crystal & space group & functional & result \\
\hline
CrFe$_3$O$_6$ & C2, #5 & r2SCAN+U & largest atomic moment 3.91 μB; lead of parallel spins over the best other order -192 meV per magnetic atom \\
guyanaite (chromium oxide hydroxide) & Pmn2$_1$, #31 & hybrid DFT (HSE06) & largest atomic moment 2.43 μB; magnetisation 0.00 T; lead of parallel spins over the best other order -7 meV per magnetic atom \\